PtIrO4 in I41md
functional: r2SCAN
largest spin moment within a sphere: 0.26 μB
best other order less best altermagnet: -8.2 meV per magnetic atom

Mn2Zn5 in C2/c
functional: r2SCAN
largest spin moment within a sphere: 3.73 μB
best other order less best altermagnet: -43 meV per magnetic atom

MnNiGa2 in P4/mmm
functional: r2SCAN
largest spin moment within a sphere: 3.18 μB

SrNiPaS3 in Cmcm
functional: r2SCAN
largest spin moment within a sphere: 0.70 μB
best other order less best altermagnet: -3.2 meV per magnetic atom

LiNpICl4 in C2/m
functional: r2SCAN+U
largest spin moment within a sphere: 2.88 μB

Mn2Al3Si2 in Cm
functional: r2SCAN
largest spin moment within a sphere: 0.92 μB

C4H8Cl2NpO3 in C2/c
functional: r2SCAN+rVV10
largest spin moment within a sphere: 0.79 μB

Ti4BBi in P2_1/m
functional: r2SCAN
largest spin moment within a sphere: 0.58 μB

Sc5Ga in Cm
functional: r2SCAN
largest spin moment within a sphere: 0.38 μB

NiCr3O6 in R3
functional: r2SCAN+U
largest spin moment within a sphere: 2.36 μB

Mn2Pd3Pt4 in C2/m
functional: r2SCAN
largest spin moment within a sphere: 4.10 μB

K5OsO6 in C2/m
functional: r2SCAN
largest spin moment within a sphere: 0.40 μB

MnAu6Zn8 in R-3
functional: r2SCAN
largest spin moment within a sphere: 4.22 μB

cubic double perovskite Sr2NiIrO6
functional: r2SCAN+U
largest spin moment within a sphere: 1.73 μB

CaCuIrO5 in P-1
functional: r2SCAN+U
largest spin moment within a sphere: 1.01 μB

V6Mn2Al in C2/m
functional: r2SCAN
largest spin moment within a sphere: 2.58 μB